Simulation summary

At the MACE-MPA-0 (machine-learned potential) level, tetragonal ZnTi4 [#139] (-1.2% biaxial strain in the (100) plane) shows a lowest optical phonon at the zone centre (negative if imaginary) of 110.9 cm⁻¹.

According to DFT (r2SCAN), orthorhombic InCd2AgSe2S2 [#42] (on the lattice of NaCd2InSe2S2) (remark: doubtful) has a static dielectric constant of 10.6.

At the hybrid DFT (HSE06) level, CaGeN [P4/nmm] (+1% uniaxial strain along [001]) shows a lowest optical phonon at the zone centre (negative if imaginary) of 130.0 cm⁻¹.

At the DFT (PBEsol) level, monoclinic Sn2AgCuSc2S6 [#8] (-1% uniaxial strain along [100]) shows an energy relative to the unstrained cell of 0.245 meV/atom and a uniaxial stress, positive in tension of -0.379 GPa.

At the DFT (LDA) level, In7P2Sb5 [R3m] (remark: doubtful: it includes the strain energy of another functional's geometry) shows a formation energy of -0.08 eV/atom.

According to hybrid DFT (HSE06), cubic Ca3GeO5 [#215] (remark: without LO-TO splitting) has a highest zone-center phonon frequency of 800 cm-1.

According to EAM (force field), tetragonal AgPt4Pd4 [#139] has a volume of 14.9 Å³/atom.

At the DFT (PBEsol) level, tetragonal ZnAg3La4 [#123] shows a lowest optical phonon at the zone centre (negative if imaginary) of 38.14 cm⁻¹.

According to BLYP, Ni10SnSi [C2/m] (remark: doubtful: it includes the strain energy of another functional's geometry) has a formation energy of 0.00 eV/atom.

According to DFT (r2SCAN), trigonal SnGe4C [#156] has a density of states within about 0.2 eV of the Fermi level of 0.146 states/eV per atom.

At the PET-OMat-S (machine-learned potential) level, Na2La4Ta2S11O [P1] (at 3 GPa) shows a volume of 21.7 Å³/atom.

According to SOGGA, VRh2Ga [P4/mmm] has a volume of 13.2 Å³/atom.

According to DFT (PBEsol), tetragonal BiAgOSe [#129] (-3% biaxial strain in the (110) plane) has a lowest optical phonon at the zone centre (negative if imaginary) of 41.52 cm⁻¹.

At the hybrid DFT (HSE06) level, trigonal Nb3ZrC2N2 [#156] shows a volume of 11.4 Å³/atom.

At the MACE-MPA-0 (machine-learned potential) level, tetragonal CuBa4LiC2O10 [#121] shows a formation energy of -2.26 eV/atom.

According to GFN1-xTB (tight binding), rhombohedral PbGeSi8 [#160] has a volume of 23.9 Å³/atom.

At the vdW-DF2 level, rhombohedral sodium yttrium oxide [#160] shows a calculated band gap of 3.69 eV.

At the MS0 level, CsBrF2 [R-3m] (-1.5% biaxial strain in the (0001) plane) shows a volume of 23.9 Å³/atom.

At the DFT (LDA) level, 2H-tungsten diselenide (+2.4% shear strain between [11-20] and [1-100]) shows a calculated band gap of 0.97 eV. In the lab, unstrained WSe2 (2H, P63/mmc) shows a band gap of 1.2 eV (bulk, indirect).

According to PET-OMat-S (machine-learned potential), Cs2Mg3SiAs4 [C222] has a bulk modulus of 23 GPa.

According to DFT (r2SCAN), monoclinic GeSi4C [#8] has a volume of 16.8 Å³/atom.

According to PET-OMat-S (machine-learned potential), trigonal ordered Cd0.75Zn0.25S0.75Te0.25 [#156] (+3% biaxial strain in the (0001) plane) has a lowest optical phonon at the zone centre (negative if imaginary) of 28.26 cm⁻¹.

At the DFT (PBEsol) level, monoclinic CdNaCsO2 [#12] shows a calculated band gap of 1.41 eV.

According to MACE-MPA-0 (machine-learned potential), rhombohedral GaMg3La4 [#166] (+1.5% uniaxial strain along [1-100]) has a volume of 30.0 Å³/atom.

At the MACE-MPA-0 (machine-learned potential) level, InBiTa2O8 [P-1] (+0.8% biaxial strain in the (001) plane) shows an energy relative to the unstrained cell of 1.029 meV/atom and a mean in-plane stress, positive in tension of 1.544 GPa.

According to SCAN+rVV10, tellurobismuthite (bismuth telluride) (+3% uniaxial strain along [11-20]) (remark: doubtful: the gap is so narrow that the bands may be crossed or inverted) has a calculated band gap of 0.13 eV. In the lab, unstrained Bi2Te3 (R-3m) shows a band gap of 0.13 eV (298 K).

At the hybrid DFT (HSE06) level, tetragonal CoPt2Ni [#123] shows a net magnetic moment of 1.08 μB/atom.

At the DFT (r2SCAN) level, GaAl3Sb3As [Pmm2] shows a hole mass (harmonic mean over directions) of 0.178 m_e, a highest zone-centre vibration of the computed cell of 347.3 cm⁻¹ and an energy of mixing from GaAl3As4 and GaAl3Sb4 in the Pmm2 structure of 30.08 meV/atom.

At the DFT (PBEsol) level, rock-salt TaC [Fm-3m] (+1.5% shear strain between [001] and [110]) shows a phonon-limited resistivity at 300 K of 15.1 μΩ cm. Experimentally, unstrained TaC (cubic (A1), Fm-3m) has a resistivity of 25 μΩ cm.

According to hybrid DFT (HSE06), tetragonal GaYAg2Se4 [#82] has a volume of 27.9 Å³/atom.

According to DFT (r2SCAN), 3C-SiC [F-43m] has a calculated smallest direct gap of 5.061 eV. As measured, it has a smallest direct gap of 6.0 eV (3C, 298 K).

At the DFT (r2SCAN) level, GeSi3 [R-3] (+1% uniaxial strain along [0001], other dimensions held) shows a mean distance to the nearest neighbour of 2.346 Å, a shortest distance from Ge to its first shell of neighbours of 2.433 Å and a longest distance from Ge to its first shell of neighbours of 2.452 Å.